Simulation summary

crystal & system & functional & remark & kinetic energy of the reflected H [eV] & share of its energy that the reflected H keeps [%] & exit angle of the reflected H (from the normal) [degrees] & scattering angle of the reflected H (from its incident direction) [degrees] \\
\hline
amorphous Al$_{2}$O$_{3}$ bearing F, in a rearranged configuration & one impact of a neutral 25 eV H atom, θ = 0°, impact point 0.1 Å from the uppermost Al atom, impact parameter 0.84 Å to an F at +1.3 Å and 0.10 Å to an Al at 0 Å relative to the top, T$_{s}$ = 0 K & r2SCAN molecular dynamics & not checked against measurements; one trajectory, not a mean; a learned potential made the glass & 22.01 & 88.1 & 43 & 137 \\